First-principles data

| compound | theory | remark | diffusion barrier for hops on the terrace above the step [eV] | hopping activation energy along the base of the step [eV] | step-edge crossing barrier for a downward hop, referenced to the adatom at the upper edge [eV] | Ehrlich–Schwoebel barrier for hopping (step-descent saddle energy minus terrace saddle energy) [eV] | push-out barrier for step descent, from the upper edge [eV] | additional step-edge barrier for exchange descent, taken as descent saddle energy minus terrace saddle energy [eV] |
|---|---|---|---|---|---|---|---|---|
| Mn monomer at a close-packed step on Rh(100) | RPBE | the same calculation in r2SCAN+rVV10 missed its lab check on barriers | 0.605 | 0.443 | 0.924 | 0.396 | 1.036 | 0.509 |